Computed values

When AlN with dual cation substitution by Zn (25%) and Ta (12.5%) in the layered-hexagonal (h-BN-type) phase, layers held planar (zero stress, one Al₃₀Zn₁₂Ta₆N₄₈ special quasirandom structure (SQS)) is calculated with HSE06 on r²SCAN+rVV10 geometries (remark: this method missed its lab check), the calculated band gap (counting any defect levels) is 1.86 eV.
We ran HSE06 on r²SCAN+rVV10 geometries on Pca2₁ Hf₀.₅Zr₀.₅O₂ with 6.25% Ga on cation sites, compensated by vacancies on 1.56% of O sites ((001) film, biaxial strain ε = +1%, one quasi-random cation arrangement in a Hf₁₅Zr₁₅Ga₂O₆₃ cell) (remark: not checked against measurements) and found that its calculated band gap (counting any defect levels) is 5.08 eV.
When cation–anion codoped Pca2₁ Hf₀.₅Zr₀.₅O₂ (Gd on 6.25% of cation sites, F on 3.12% of anion sites) (zero stress, one Hf₁₅Zr₁₅Gd₂O₆₂F₂ special quasirandom structure (SQS)) is calculated with DFT-HSE06 (remark: not checked against measurements; 4f levels left out), the calculated band gap (counting any defect levels) is 5.73 eV.
When wurtzite AlN with Mg on 4.17% of the cation sites and Zr on 4.17% of the cation sites (stress-free, one quasi-random Al44Mg2Zr2N48 cell, lowest unconstrained path found for polarization reversal in 48 formula units) is calculated with HSE06 on r²SCAN+rVV10 geometries, the calculated band gap (at the transition state) is 4.65 eV.
We ran r²SCAN+rVV10 on the 180° polarization domain wall on the (010) plane of orthorhombic Hf₀.₅Zr₀.₅O₂ (space group No. 29, Pca2_1) (with the tetragonal pattern kept and the polar layers in register, cations ordered in planes that alternate along c, at +2% biaxial strain across the polar axis) (remark: not checked against measurements) and found that its calculated band gap (of a single domain, on the supercell's k-mesh) is 4.49 eV, its calculated band gap (with the walls, on the supercell's k-mesh) is 4.47 eV, its valence band edge relative to a single domain's is 0.03 eV and its conduction band edge relative to a single domain's is 0.02 eV.
We ran HSE06 on r²SCAN+rVV10 geometries on ZrO₂:Ni (9.38 cat%) in the monoclinic P21/c phase with compensating V_O on 4.69% of sites (zero stress, one Zr₂₉Ni₃O₆₁ special quasirandom structure (SQS)) (remark: not checked against measurements) and found that its calculated band gap (counting any defect levels) is 4.21 eV.
We ran HSE06 on r²SCAN+rVV10 geometries on rocksalt-structured GaN with substitutional Er at a cation fraction of 16.7% (zero stress, one Ga₄₀Er₈N₄₈ special quasirandom structure (SQS)) (remark: this method missed its lab check; 4f levels left out) and found that its calculated band gap (counting any defect levels) is 2.59 eV.
We ran HSE06 on r²SCAN+rVV10 geometries on vacancy-compensated In-doped HfO₂ in the antipolar Pbca structure, 12.5% In on cation sites, 3.12% V_O on O sites (zero stress, one Hf₂₈In₄O₆₂ special quasirandom structure (SQS)) (remark: not checked against measurements) and found that its calculated band gap (counting any defect levels) is 5.10 eV.
When Pca2₁ Hf₀.₅Zr₀.₅O₂ with 6.25% Sc on cation sites, compensated by vacancies on 1.56% of O sites (ε = +2% (biaxial), (111) film, Hf₁₅Zr₁₅Sc₂O₆₃ SQS supercell, uniform P reversal, spacer and polar layers trading places) is calculated with HSE06 on r²SCAN+rVV10 geometries, the calculated band gap (at the transition state) is 5.36 eV.
When vacancy-compensated Zn-doped ZrO₂ in the antipolar Pbca structure, 3.12% Zn on cation sites, 1.56% V_O on O sites (zero stress, one Zr₃₁ZnO₆₃ special quasirandom structure (SQS)) is calculated with r²SCAN+rVV10 (remark: not checked against measurements), the calculated band gap (counting any defect levels) is 3.94 eV.
We ran HSE06 on r²SCAN+rVV10 geometries on rutile TiO2 with 2 Ga for Ti and 1 O vacancy in 8 formula units (lowest arrangement found, (101) film clamped to the lattice of IrO2, space group P1) (remark: not checked against measurements; for one orientation of the dopants) and found that its calculated band gap is 3.72 eV.
We ran DFT-PBEsol on wurtzite-type ZnO containing Al at 12.5% of cation sites and charge-balancing cation vacancies at 6.25% of cation sites (zero stress, one Zn₃₉Al₆O₄₈ special quasirandom structure (SQS)) (remark: the same calculation in HSE06 missed its lab check) and found that its calculated band gap (counting any defect levels) is 0.86 eV.